Calculated properties

Calculations on NiPd2Si4 (C2/m) with revTPSS (remark: doubtful: it includes the strain energy of another functional's geometry) yield an enthalpy of mixing ΔH_mix from the C2/m end members Pd₃Si₄ and Ni₃Si₄ of 2.785 meV atom⁻¹.